Calculated properties

* orthorhombic Ir5NbTi6 (space group Immm): r2SCAN D(E_F) 0.45 per eV per atom
* BaAg4As3 (space group P4/mmm): r2SCAN unscreened Drude ħω_p 3.46 eV, minimum unscreened ħω_p over polarizations 3.38 eV, lowest plasmon energy ħω_pl 12.59 eV, opaque-surface solar absorptance α_sol 58 %, daylight transmittance of a 10 nm film 43 %, width of the hyperbolic frequency range 0.00 eV
* tetragonal Bi4Hf2Ni4Zr (space group I-42m): r2SCAN elastic constant C11 195 GPa, elastic constant C12 64.9 GPa, elastic constant C13 63.1 GPa, elastic constant C33 188 GPa, elastic constant C44 55.0 GPa, elastic constant C66 59.2 GPa
* monoclinic Co3Ni (space group P2_1/m): r2SCAN Fermi-level DOS projected onto Co 3d orbitals (per eV per Co atom) 0.54, Fermi-level DOS projected onto Ni 3d orbitals (per eV per Ni atom) 0.49
* tetragonal CuPd15Zn4 (space group P4/mmm): r2SCAN D(E_F) 1.02 per eV per atom
* tetragonal IrRh (space group P4/mmm), 193Ir Mössbauer spectrum: r2SCAN Ir Mössbauer isomer shift with respect to iridium metal 0.46 mm/s
* orthorhombic BaIrSn2 (space group Cmcm): r2SCAN d_NN(Ir–Sn) 2.74 angstrom, d_NN(Ba–Ir) 3.43 angstrom
* trigonal ClH3Sr2 (space group P-3m1): r2SCAN ab-plane hole mass 0.27 m_0, effective hole mass along the crystallographic c axis 3.8 m_0
* tetragonal Mg3YZn4 (space group P4/mmm): r2SCAN ε′(633 nm) -15, imaginary part of the dielectric function at 633 nm 23
* tetragonal CoNi12V3 (space group P4/mmm): r2SCAN n(V 3d) per atom summed over filled states 3.9, DOS-weighted average of E − E_F over occupied V 3d states -2.99 eV, n(Co 3d) per atom summed over filled states 7.7, DOS-weighted average of E − E_F over occupied Co 3d states -2.91 eV, n(Ni 3d) per atom summed over filled states 8.8, DOS-weighted average of E − E_F over occupied Ni 3d states -2.51 eV
* Cs5AmO6 (space group C2/m): r2SCAN n(Cs 5p) per atom summed over filled states 5.9, centre of gravity of the occupied Cs 5p states with respect to the top of the valence band -8.55 eV, n(Am 6d) per atom summed over filled states 1.7, centre of gravity of the occupied Am 6d states with respect to the top of the valence band -3.28 eV, n(Am 5f) per atom summed over filled states 5.7, centre of gravity of the occupied Am 5f states with respect to the top of the valence band -2.27 eV
* orthorhombic CoIrNi (space group Imm2): r2SCAN magnetization M 1.14 μ_B/atom
* Zr2IrGa3 (space group P63/mmc): r2SCAN G 84.1 GPa, modulus of elasticity in tension 214 GPa, Poisson's ratio (μ) 0.27, theoretical density 9.67 g/cm^3, B 154 GPa, universal elastic anisotropy index 0.17
* AgTa2Te4 (space group Pm): r²SCAN+rVV10 n(Te 5p) per atom summed over filled states 4.3, DOS-weighted average of E − E_F over occupied Te 5p states -3.13 eV
* Pd8AsS2 (space group C2/m): r2SCAN Fermi-level DOS projected onto Pd 4d orbitals (per eV per Pd atom) 0.45, Fermi-level DOS projected onto As 4s orbitals (per eV per As atom) 0.24, Fermi-level DOS projected onto As 4p orbitals (per eV per As atom) 0.34, Fermi-level DOS projected onto S 3p orbitals (per eV per S atom) 0.56
* orthorhombic Au5Pd6Sb (space group Immm): r2SCAN ΔH_f -0.22 eV per atom
* Ca6Ga5 (space group Immm): r2SCAN volume 26.4 A^3/atom
* monoclinic CoF6GaTl (space group C2): r²SCAN+U m(Co) 2.65 μ_B
* cubic GaMg23Y6 (space group Fm-3m): r2SCAN (remark: metallic, and in good metals electrons carry most of the heat) electronic part of the thermal conductivity at 300 K derived from the electrical resistivity via the W–F law 15 W/(m·K), Pugh ratio (K/G) 1.68, P-wave velocity V_P 5.46 km s⁻¹, v_t 3.14 km s⁻¹, Debye-averaged speed of sound 3.49 km s⁻¹, θ_D 358 K, κ_min 0.78 W/(m·K)
* monoclinic Cl2I2K2Sn (space group C2/m): r²SCAN+rVV10 average Bader charge of K 0.85 e, average Bader charge of Sn 1.14 e, average Bader charge of I -0.64 e, average Bader charge of Cl -0.78 e
* W3MoTe4Se4 (space group P3m1): r²SCAN+rVV10 calculated minimum direct band gap with spin-orbit coupling 0.17 eV
* orthorhombic GeIn2Sr3 (space group Cmcm): r2SCAN elastic constant C11 52.3 GPa, elastic constant C12 18.6 GPa, elastic constant C13 21.4 GPa, elastic constant C22 61.8 GPa, elastic constant C23 16.4 GPa, elastic constant C33 72.9 GPa
* orthorhombic BaS2Sn (space group Pmn2_1): r²SCAN+rVV10 effective mass of electrons 0.38 m_0
* monoclinic CN2O2Y6 (space group C2/m): r2SCAN average Bader charge of Y 1.71 e, average Bader charge of C -2.37 e, average Bader charge of O -1.55 e, average Bader charge of N -2.05 e
* monoclinic Ba4I2SiTe (space group P2/m): r²SCAN+rVV10 abs. cross section per particle volume (small sphere in water, 400–700 nm) 9.6 μm²/μm³, abs. cross section per particle volume (small sphere in water, 700–1350 nm) 5.1 μm²/μm³
* Rb2Sr2(CO3)3 (space group I213): r2SCAN average Bader volume of Rb 25.2 Å^3, average Bader volume of Sr 16.9 Å^3, average Bader volume of C 3.1 Å^3, average Bader volume of O 16.0 Å^3
* tetragonal AuBi2Y (space group I4/mmm): r²SCAN+rVV10 (ρλ)_max (worst transport axis) 39.0 ×10⁻¹⁶ Ω m²
* PtO2 (space group P63mc): r²SCAN+rVV10 average Bader charge of Pt 1.60 e, average Bader charge of O -0.80 e
* hexagonal LaCmCl6 (space group P-6): r²SCAN+rVV10 magnitude of the Cm spin magnetic moment with spin-orbit coupling 6.61 μ_B
* orthorhombic Ta3Zr (space group Cmmm): r2SCAN reflectivity at 450 nm 41 %, reflectivity at 550 nm 40 %, reflectivity at 633 nm 66 %, reflectivity at 650 nm 70 %
* orthorhombic AsCoSn (space group Pmn2_1), 119Sn Mössbauer spectrum: r2SCAN Sn Mössbauer isomer shift with respect to CaSnO3 or SnO2 2.21 mm/s, tin quadrupole splitting Δ 1.48 mm/s, EFG V_zz (Sn) -17.8 ×10²¹ V/m², Sn-site field-gradient asymmetry parameter 0.08
* Ti2Ir3Ga2 (space group R-3m): r2SCAN interband ε_2 at 0.5 eV 19, interband ε_2 at 0.75 eV 22, interband ε_2 at 1 eV 22, interband ε_2 at 1.25 eV 17, interband ε_2 at 1.5 eV 17, interband ε_2 at 2 eV 18